Calculated properties

r²SCAN + T-matrix and Boltzmann transport gives Na on C's site in 4H-SiC (P63mc) (4H polytype, hexagonal (h) C site, charge +3, Na relaxed off the site, like an interstitial beside a vacancy, no free-carrier scattering, 1e20 defects/cm³, averaged over directions) (remark: this method missed its lab check on dopants that give free carriers; the defect's scattering is probably a little low) a phonon thermal conductivity at 200 K of 207 W m⁻¹ K⁻¹, a phonon thermal conductivity at 400 K of 107 W m⁻¹ K⁻¹ and a phonon thermal conductivity at 600 K of 77.8 W m⁻¹ K⁻¹.

HSE06 (partly with r²SCAN force constants) + T-matrix and Boltzmann transport predicts that the Liᵢ defect in diamond (C) (charge -1, no free-carrier scattering, 1e20 defects/cm³) (remark: the same calculation in r2SCAN missed its lab check on dopants that give free carriers; from a small supercell, whose images affect the defect strongly) has a phonon thermal conductivity at 200 K of 2140 W m⁻¹ K⁻¹, a phonon thermal conductivity at 400 K of 704 W m⁻¹ K⁻¹ and a phonon thermal conductivity at 600 K of 527 W m⁻¹ K⁻¹.

HSE06 (partly with r²SCAN force constants) + T-matrix and Boltzmann transport predicts that a boron-on-zinc substitution in ZnInGaO4 (R3m) (ordered model, charge +1, no free-carrier scattering, 1e20 defects/cm³, averaged over directions) (remark: the same calculation in r2SCAN missed its lab check on dopants that give free carriers; the defect's scattering is probably a little low; the real, disordered material conducts heat much less well) has a phonon thermal conductivity at 200 K of 29.5 W m⁻¹ K⁻¹, a phonon thermal conductivity at 400 K of 14.0 W m⁻¹ K⁻¹ and a phonon thermal conductivity at 600 K of 9.39 W m⁻¹ K⁻¹.

r²SCAN + T-matrix and Boltzmann transport predicts that the Ca_Ga defect in β-Ga₂O₃ (C2/m, no. 12) (octahedral Ga site, charge -1, no free-carrier scattering, 1e20 defects/cm³, averaged over directions) (remark: this method missed its lab check on dopants that give free carriers; the defect's scattering is probably a little low) has a phonon thermal conductivity at 200 K of 26.3 W m⁻¹ K⁻¹, a phonon thermal conductivity at 400 K of 12.3 W m⁻¹ K⁻¹ and a phonon thermal conductivity at 600 K of 8.13 W m⁻¹ K⁻¹.